AlN(0001), with three F for every four top Al atoms, recoil ejection of AlF2 from the surface, kick along the outward normal to the group AlF2 as a whole with ligands that it shared with its neighbours, which has 3 Al-N and 2 F-Al bonds to the surface and whose Al lies 1.69 Å below the highest atom, 1.00 nm² cell at 0 K, one trajectory after a recoil of 18.94 eV by r2SCAN molecular dynamics → magnetization integrated over the atomic spheres of the AlF<sub>2</sub> at 78.32 fs 0.15 μ_B, magnetization integrated over the atomic spheres of the AlF<sub>2</sub> at 100.63 fs 0.35 μ_B